Calculated properties

Formula	Space group	System	Functional	Remark	Result
Ti4Ta3NbTe4	I4mm	-	TM	doubtful: it includes the strain energy of another functional's geometry	mixing energy relative to TiNbTe and TiTaTe in the P4/nmm structure -0.368 meV/atom
WMoS3Se	Pmc21	sheet, N = 3 layers	HSE06+D3	doubtful	conduction band minimum below the vacuum level 4.7 eV
Mg4In2N	I41/amd	(110) surface, 6.2 Å film	HSE06 hybrid DFT	-	N(E) within ~0.2 eV of EF 0.383 states/eV per atom
Co4NiAl3	Cmmm	-	EAM (force field)	-	Debye temperature from elastic constants 470.3 K
LaSc2Al3	-	(110) film, thickness t ≈ 12 Å (ordered-cell indices), In substitution at the outermost Al sites	HSE06 hybrid DFT	-	N(E) within ~0.2 eV of EF 0.450 states/eV per atom
TiNi5Si	P4/mmm	neutral Si-on-Ti antisite, 28-atom cell, from the pure elements	DFT (PBEsol)	-	E_form 0.0 eV
MgLaCuZn	F-43m	Ca at the Mg position, 1/8 substitution	r2SCAN meta-GGA	-	a-axis lattice constant 7.002 Å; average bond length at the dopant site (8 nearest neighbors) 3.117 Å; volume change per atom 1.700 %
Rb2PdF2Cl2	Cmmm	neutral native Cl interstitial, 28-atom supercell	DFT (PBEsol)	-	calculated HOMO-LUMO gap 0.158 eV
FeSbSe	P21/c	(100) surface, 11.3 Å film	DFT-LDA	doubtful: it includes the strain energy of another functional's geometry	surface energy σ 1.2 J/m2
SnHgS2	P3m1	Br substituting for S (site 1 of 2), 1 in 18	PET-OMat-S (machine-learned potential)	-	ΔE_sub -0.1 eV
MgCd6Se3Te4	R3m	-	HSE06 hybrid DFT	-	calculated largest gap near EF 1.162 eV; calculated HOMO-LUMO gap 1.162 eV
LaCu4Al8	C2/m	Zn at the Al position (14-fold site), 1/16 substitution	DFT (PBEsol)	-	N(E) within ~0.4 eV of EF 0.273 states/eV per atom
molybdenum diphosphide (MoP2)	Cmc21	(1 0 0)-oriented surface, film thickness 4.7 Å	DFT (PBEsol)	-	N(E) within ~0.2 eV of EF 0.618 states/eV per atom
Al2BP2As(1 0 0)	I-4m2	film thickness 9.1 Å	r2SCAN meta-GGA	-	ionisation energy 5.1 eV
SrPd2Ga3	P6/mmm	neutral Ga monovacancy, 36 atoms per supercell, pure elements as reference	PET-OMat-S (machine-learned potential)	-	E_form 1.0 eV
tavorite FeSO4F	C2/c	Mn at the Fe position, 1/4 substitution	DFT (PBEsol)	not the ground state	ΔE_sub -1.0 eV
europium (Eu)	P63/mmc	(11-20)-oriented surface, film thickness 11.4 Å	DFT (PBEsol)	-	surface energy σ 0.6 J/m2
Cd4FeOSe4	I-4	-	DFT (PBEsol)	-	volume 24 Å3/atom
K5AuO2Te	P4/mmm	Pt at the Au position, 1/4 substitution	r2SCAN meta-GGA	doubtful: the run may have ended in a false, metastable or unconverged electronic or spin state	calculated largest gap near EF 0.742 eV; calculated HOMO-LUMO gap 0.000 eV
K2Li2SnTe4	-	(110) film, about 9 Å thick (on the ordered crystal's own axes)	TM	-	ionisation energy 5.6 eV
Pb4CdS5	I4	-	HSE06 hybrid DFT	-	calculated largest gap near EF 1.508 eV; calculated HOMO-LUMO gap 1.508 eV
Mg3HgSe4	P-43m	As at the Se position, 1/16 substitution	DFT (PBEsol)	-	calculated largest gap near EF 1.101 eV; calculated HOMO-LUMO gap 0.000 eV
BaIrO4	C2/c	-	DFT (PBEsol)	-	volume 16 Å3/atom
LaAu2ZnGa2	P-3m1	-	HSE06 hybrid DFT	doubtful: it includes the strain energy of another functional's geometry	E_form -0.6 eV per atom